First-principles data

Q: What does r2SCAN give for Ba2CaNbO6 (space group C2/m)?
A: The shortest distance from Nb to its first shell of neighbours is 1.987 Å and the longest distance from Nb to its first shell of neighbours is 1.988 Å.

Task: estimate the r2SCAN result for Nb5Ga (space group P2/m).
Answer: shortest distance from Nb to its first shell of neighbours 2.779 Å and longest distance from Nb to its first shell of neighbours 3.442 Å

Q: What does HSE06 give for CuNbO3 (space group C2/m)?
A: The shortest distance from Nb to its first shell of neighbours is 1.774 Å and the longest distance from Nb to its first shell of neighbours is 2.223 Å.